Co3Pd (space group #44), NM calculation; GGA-PBEsol (remark: doubtful); density of states within about 0.4 eV of the Fermi level 2.550 states/eV per atom
CaF2-type NiSi2; SevenNet-l3i5 (machine-learned potential); bulk modulus 155 GPa
W2Ta3 (space group #69); GGA-PBEsol; volume 16.8 Å³ per atom
Hf3ZrTi2N6 (space group Pm), +0.75% biaxial strain in the (001) plane; GGA-PBE; longest distance from Ti to its first shell of neighbours 2.275 Å; strain normal to the (001) plane -0.586 %
ZrWMo2N4 (space group #10), +3% uniaxial strain parallel to [010]; RPBE; theoretical band gap 0.00 eV
InGaAl5As7 (space group Cm), -1% uniaxial strain along [010]; GGA-PBE; longest distance from Al to its first shell of neighbours 2.501 Å; mean transverse strain 0.242 %
MgZnO2 (space group #164); LDA (remark: doubtful: it includes the strain energy of another functional's geometry); formation energy -2.55 eV per atom
cubic perovskite CaHfO3; LDA (remark: doubtful); hole mass (harmonic mean over directions) 2.131 m_e
InGa2P3 (space group #186); HSE; theoretical smallest direct gap 1.682 eV
SD-Li2PNO2, under biaxial strain of +2% in the (010) plane; SevenNet-0 (machine-learned potential); volume 10.2 Å³ per atom
HfZrSe4 (space group #119), at p = 4.5 GPa; GGA-PBE; volume 24.2 Å³ per atom
CdCl2, sheet, +3% uniaxial strain in its plane, at right angles to a shortest lattice vector; GGA-PBE; energy relative to the unstrained cell 2.555 meV/atom; uniaxial stress, positive in tension 0.670 N/m
Ca2GdTaO6 double perovskite; PBE+U; lattice constant a 5.651 Å; lattice constant b 5.899 Å; lattice constant c 9.931 Å; β of the conventional cell 124.6 °
InGaP2 (space group #156); GFN1-xTB (tight binding); volume 24.1 Å³ per atom
LiReSbBi (space group #139); MACE-MPA-0 (machine-learned potential); formation energy 0.30 eV per atom
TlAsGe2N4 (space group #82), at p = 4 GPa; MACE-MPA-0 (machine-learned potential) (remark: doubtful: it relaxed to a cell whose proportions differ from the given one's by over 8%); volume 13.9 Å³ per atom